At the r²SCAN level, InHfSc<sub>14</sub> (space group P4/mmm, tetragonal) shows a mean net atomic charge of Sc from Bader analysis of 0.44 e, a mean net atomic charge of Hf from Bader analysis of -3.08 e and a mean net atomic charge of In from Bader analysis of -2.30 e.
According to r²SCAN, K<sub>3</sub>SrP<sub>2</sub>O<sub>8</sub> (space group C2/m, monoclinic) has a mean net atomic charge of K from Bader analysis of 0.87 e, a mean net atomic charge of Sr from Bader analysis of 1.67 e, a mean net atomic charge of P from Bader analysis of 3.86 e and a mean net atomic charge of O from Bader analysis of -1.50 e.
According to r²SCAN, AuRhHf<sub>4</sub> (space group P4/mmm, tetragonal) has a mean net atomic charge of Hf from Bader analysis of 0.79 e, a mean net atomic charge of Rh from Bader analysis of -1.68 e and a mean net atomic charge of Au from Bader analysis of -1.47 e.
According to r²SCAN, In<sub>5</sub>Ni<sub>3</sub>Sc<sub>2</sub> (space group Cmc2<sub>1</sub>, orthorhombic) has a mean net atomic charge of Sc from Bader analysis of 1.52 e, a mean net atomic charge of Ni from Bader analysis of -0.85 e and a mean net atomic charge of In from Bader analysis of -0.10 e.
At the r²SCAN level, In<sub>2</sub>Mg<sub>7</sub>Ba<sub>3</sub> (space group P2/m, monoclinic) shows a mean net atomic charge of Ba from Bader analysis of 1.11 e, a mean net atomic charge of Mg from Bader analysis of 0.30 e and a mean net atomic charge of In from Bader analysis of -2.70 e.
According to r²SCAN, RhEuF<sub>6</sub> (space group Fm-3m, cubic) has a mean net atomic charge of Eu from Bader analysis of 2.27 e, a mean net atomic charge of Rh from Bader analysis of 1.82 e and a mean net atomic charge of F from Bader analysis of -0.68 e.
At the r²SCAN level, Pt<sub>4</sub>Ca<sub>3</sub>As<sub>4</sub> (space group Pmmm, orthorhombic) shows a mean net atomic charge of Ca from Bader analysis of 1.47 e, a mean net atomic charge of Pt from Bader analysis of -0.75 e and a mean net atomic charge of As from Bader analysis of -0.35 e.
According to r2SCAN+U, Mn<sub>2</sub>O<sub>3</sub>Br (space group Pnma, orthorhombic) has a mean net atomic charge of Mn from Bader analysis of 1.82 e, a mean net atomic charge of O from Bader analysis of -1.06 e and a mean net atomic charge of Br from Bader analysis of -0.44 e.